Computed values

compound, system, method, length of the defect's C-Nb bond [Å]
m-ZrO₂, "substitutional Nb impurity at the Zr site paired with a substitutional C impurity at the O site, C1-symmetric defect at the 4-fold O site, q = -1", RPBE at r2SCAN's lattice, 1.940